Simulation summary

SrRh2P2 (strontium rhodium phosphide) (space group #139), (116) slab
functional: r2SCAN
E_surf: 0.87 J/m²

PdInSn2 (space group P4/mmm)
functional: r²SCAN+rVV10
average volume per atom: 22.0 Å^3/atom

NaAuGe (space group Imm2)
functional: phonons alone in r²SCAN, at 300 K
r2SCAN electron mean free path at 300 K: 10.8 nm

MgZrN2 (magnesium zirconium nitride) (space group #166)
functional: HSE06
computed bandgap: 2.04 eV

LaBi3Ni4O12 (lanthanum bismuth nickel oxide) (space group #1)
functional: Boltzmann equation in r²SCAN+U
remark: without scattering by spins
r2SCAN+U Boltzmann-transport phonon thermal conductivity anisotropy factor (highest/lowest direction) at T = 300 K: 1.31
r2SCAN+U BTE phonon thermal conductivity κph in the direction of poorest heat conduction at 300 K: 1.77 W/m·K
r2SCAN+U BTE lattice thermal conductivity κ_lat at 300 K, averaged over x, y and z: 1.99 W/m·K
r2SCAN+U direction-averaged lattice thermal conductivity κL for 20 nm grains at 300 K: 1.22 W/m·K

Nb3Pd (space group Pm-3n), (111) surface
functional: r2SCAN
work function: 3.82 eV

orthorhombic perovskite scandium chromite(121) slab
functional: r²SCAN+U
E_surf: 1.66 J/m²

Sc5O2 (scandium oxide) (space group #15)
functional: r2SCAN
elastic shear modulus: 64 GPa
tensile modulus: 160 GPa

KTbPdO3 (potassium terbium palladium oxide) (space group #12)
functional: HSE06, of the electrons alone, at long wavelengths
birefringence Δn: 0.307
index of refraction: 2.066

ordered Hf0.5Zr2.5N2 (space group #12)
functional: the Boltzmann equation for a metal (on r²SCAN's electron-phonon coupling, with PBEsol's spin-orbit correction)
electron λ_mfp (300 K, r2SCAN, any SOC correction applied): 3.4 nm
electron-phonon resistivity ρe-ph at T = 300 K: 55.38 μΩ·cm
electrical resistivity of a square nanowire 8 nm wide at 300 K (r2SCAN, with any SOC correction): 44.0 μΩ·cm
τ_Drude (300 K, r2SCAN, SOC-corrected where applicable): 7.7 fs
r2SCAN electrical resistivity anisotropy ratio (max/min, including any SOC correction): 3.19
r2SCAN electron-phonon resistivity at 300 K in the lowest-resistivity direction, including any SOC correction: 33.80 μΩ·cm

Cu2HgSiTe2S2 (space group #5)
functional: strained cells' stresses (r²SCAN)
longitudinal elastic constant supplied to AMSET: 99 GPa

NdRhCu intermetallic (space group #74)
functional: r2SCAN
bulk modulus: 121 GPa

In3AlN4 (space group Pmn21)
functional: DD-RSH-CAM with spin-orbit coupling
computed DD-RSH-CAM minimum direct gap minus fundamental gap: 0.00 eV

Y2AuSi3 (space group Fmmm)
functional: r2SCAN
intermediate principal plasma energy normalized to the largest: 0.99
integrated solar absorptance A_sol of an optically flat surface: 49 %
visible light transmission (VLT) at 10 nm film thickness: 21 %
localized surface plasmon resonance quality factor −ε1/ε2 at 633 nm: 0.00
633 nm reflectivity: 52 %
633 nm reflectivity contrast between light polarizations: 3 points

TbRhO3 (terbium rhodium oxide) (space group #62)
functional: r²SCAN+rVV10
elastic shear modulus: 80 GPa
tensile modulus: 213 GPa

InSn2Te3 (indium tin telluride) (space group #164)
functional: G₀W₀@r²SCAN
inelastic lifetime τ of 2 eV electrons in the G0W0 approximation: 14.2 fs
λ_IMFP of electrons at an energy of 2 eV (G0W0): 14.1 nm
λ_IMFP of electrons at an energy of 5 eV (G0W0): 2.5 nm
G0W0 quasiparticle lifetime of holes 2 eV below the Fermi level: 9.0 fs
hole λ_inel (2 eV, G₀W₀): 6.6 nm